Computed values

Crystal; Case; Method; Remark; Result
aqueous complexation of [Ru(H2O)6]²⁺ by C2H8N2 yielding [Ru(C2H8N2)(H2O)4]²⁺ + 2 H2O; ligand, in any protonation state: ethylenediamine; ωB97M-V/SMD//B3LYP-D4 with no outer waters; "this method missed its lab check; the method's mean absolute error on like measurements is 8.1 log units"; "log K for binding at 25 °C 22.3; standard molar Gibbs energy of reaction at 25 °C -127.3 kJ/mol"
PH3 on dehydrated amorphous SiO2 with strained, exposed Si and 1.4 free OH/nm²; molecularly adsorbed at 0.69 per nm²; rev-vdW-DF2//r2SCAN+rVV10; "the same calculation in r2SCAN+rVV10 missed its lab check; one small patch, and a learned potential made the glass; the surface is metastable, as it has a lower form"; E_ad (negative values indicate attraction to the surface) -0.61 eV
MoO(HCl)(NH)Cl3 adsorbed on the Mo/N-terminated (001) surface of β-Mo2N; -; RPBE//rev-vdW-DF2; "the same calculation in rev-vdW-DF2 missed its lab check; some starts fell apart, so it may be short-lived"; formation energy E_f with respect to solid molybdenum and gaseous HCl, NH3, H2O and H2 -2.76 eV
single Co adatom on the Cu(100) surface alloy with 25 at.% In in the outermost layer; -; RPBE; "the same calculation in r2SCAN+rVV10 missed its lab check on metal adatoms; the adatom is metastable, as it's lower once it enters or rearranges the surface; the added element's arrangement is assumed"; adatom binding energy relative to the free atom (negative = bound) -2.504 eV
gaseous La(SH)2⁺; singlet, cation of: bis(sulfanyl)lanthanum; ωB97X-D3(BJ); -; "zero-point energy correction 0.469 eV; harmonic wavenumber of the lowest-frequency vibration 82 1/cm; highest harmonic frequency 2732 1/cm"
monoclinic As2Se3; Mg_i defect; r2SCAN+rVV10 with HSE06 band edges; "a lower state may be missing; a charge may not be stable"; "ZPL energy for hole capture by the +1 charge state 1.33 eV; d_FC (hole capture, initial charge state +1) 0.14 eV; mean phonon energy of the q → q + 1 hole-capture transition with q = +1 22 meV; Huang–Rhys factor (lower bound) for hole capture in the +1 charge state 6.3; classical activation energy for non-radiative capture of a hole by the defect with charge +1 2.48 eV; full width at half maximum of the emission band at 300 K for hole capture at charge +1 0.21 eV"
YF3(010); reaction Y(C2H5)2* + F* → Y vacancy + YF(C2H5)2(g) at a top Y atom (originally bonded to 8 F), 1.66 nm² cell; rev-vdW-DF2//r2SCAN+rVV10; not checked against measurements; desorption energy (E_des) of the etch product 5.13 eV
SiH3(NEt2) adsorbed on hydroxylated anatase TiO2(001), with 4.7 terminal OH per nm²; coverage 0.78 per nm², intact; r2SCAN+rVV10; "the real surface's reconstruction is left out; at best metastable, as a reacted form is lower in r2SCAN+rVV10"; "Q_Bader(adsorbate), net 0.34 e; change in vacuum level on adsorption -0.53 eV"
O vacancy in the vicinity of the a-InGaZnO4/a-SiO2 interface (model no. 2); d = 5.7 Å from interface 2 into a-SiO2, local coordination 2 × Si; HISS; "one site in one model; not converged with the cell's size; the same calculation in HSE06 missed its lab check"; disproportionation energy U_eff for 2 D^q → D^(q+1) + D^(q−1), q = +1 -0.55 eV
periclase (MgO); N_i defect, defects of charge -1 at 1 × 10²⁰ cm⁻³, no scattering by free electrons or holes; r2SCAN + T-matrix and Boltzmann transport; "this method missed its lab check on dopants that give free carriers; the defect's scattering is probably a little low; rough, as an atom is too loosely held to be harmonic"; "κ_lat at 300 K with boundary scattering (L = 20 nm) 15.3 W/(m·K); κ_lat at 300 K with boundary scattering (L = 100 nm) 22.9 W/(m·K); κ_lat at 300 K with boundary scattering (L = 1000 nm) 28.9 W/(m·K)"
AlN(10-10), with one NH2 on each top Al and one H on each top N; "N atom (in C3H9AlNO; bonded to 2 H and Al; accepting an H bond from N, donating an H bond to N) of the adsorbed product of the step N-AlMe(OiPr)* + NH3 → N-Al(NH2)(OiPr)* + CH4 (earlier: AlMe2(OiPr) monomer binds at N-H and loses Me as CH4), coverage 1.08 per nm²"; r2SCAN+rVV10; the product may have lower forms; "min. N-H bond distance 1.01 Å; largest bond length d(N–H) 1.02 Å; nitrogen–aluminum bond length 1.82 Å; r(H···A) as hydrogen-bond acceptor from N–H 2.20 Å; d(H···N) of the donated H-bond 2.20 Å; height along the surface normal, measured from the adsorbate-free slab's topmost heavy atom 1.0 Å"
Ge(100)-(2×1), with one OH and one H on each dimer, and every OH on the same side of the row; "band of the N-C stretch of CH3 bonded to N (mixed with the skeletal bend at Hf bonded to three N and O; N-C stretch of CH2 bonded to C and N; the higher in wavenumber of 2 such; 3 modes per cell) at the reacting site after the step O-H* + Hf(NEtMe)4 → O-Hf(NEtMe)3* + HNEtMe, 1.3 nm² cell"; rev-vdW-DF2; the product may have lower forms; mean bond length ⟨r⟩ of the stretching bonds 1.458 Å